{"compound": "ordered Ta₀.₅Nb₀.₅Sb", "space_group": "Imm2", "system": "(100) surface, 5.5 Å thick layer", "method": "DFT (LDA)", "average distance from each atom to its closest neighbor [Å]": 2.778, "film thickness (nucleus to nucleus) [Å]": 4.732, "min. internuclear distance [Å]": 2.646}
{"compound": "Li2ZrN2", "space_group": "P-3m1", "system": "(10-11) surface, 5.0 Å film", "method": "DFT-PBEsol", "average distance from each atom to its closest neighbor [Å]": 2.053, "film thickness (nucleus to nucleus) [Å]": 4.389, "min. internuclear distance [Å]": 1.941}